With HSE06, we obtain for WNbO4 (space group I41md, no. 109) a density of states within about 0.4 eV of the Fermi level of 0.262 states/eV per atom.

Calculations on a gallium-on-silicon substitution in Al4PtSi (space group P4/mmm, no. 123) (1-in-4 replacement) with HSE06 yield a density of states within about 0.4 eV of the Fermi level of 0.220 states/eV per atom.

With HSE06, we obtain for Ni substituting for Co in Co2In3 (space group P-3m1) (1 in 12) (remark: doubtful: the cells may differ in a second way, such as a distortion that only some of them made, so their differences needn't come from the stated change) a density of states within about 0.4 eV of the Fermi level of 0.231 states/eV per atom, a spin polarisation near the Fermi level of -21.62 %, a net spin moment of the cell of 15.56 μB and a largest spin moment on one atom of 1.793 μB.

With LDA, we obtain for TaZrSeTe3 (space group P3m1, no. 156) a density of states within about 0.4 eV of the Fermi level of 0.457 states/eV per atom.